The etch step (*Si)2SiCl2 + Cl2(g) → (*Si)SiCl3 + *SiCl (Cl2 breaking the Si-Si back bond; once the site has reacted with 1 Cl2) on (2×1) Si(100) with Cl on every dimer atom, one each (1.18 nm² cell) was studied in transition-state theory on ωB97M-V//r2SCAN+rVV10 (remark: r2SCAN+rVV10 missed its lab check on barriers; a lower path may exist; includes the strain of a crowded layer), where its log10 of the rate of passing over the activation barrier in s⁻¹ per available site, gas reactant at 1 Torr, 25 °C equals -7.1, its log10 of the rate of passing over the activation barrier in s⁻¹ per available site, gas reactant at 1 Torr, 250 °C equals -3.1, its log10 of the rate of passing over the activation barrier in s⁻¹ per available site, gas reactant at 1 Torr, 600 °C equals -0.8, its log10(k/s⁻¹) from the adsorbed state at 25 °C equals -0.5 and its log10(k/s⁻¹) from the adsorbed state at 250 °C equals 4.7.